DFT results

Compound, Symmetry, System, Method, Remark, "Formation energy (charge +1, Fermi level at VBM) [eV]"
MgO₄Se, "Cmcm, No. 63", "interstitial Li atom (Liᵢ), in equilibrium with the phases into which the crystal would decompose", r2SCAN with HSE06 band edges, further charges may be stable, -2.16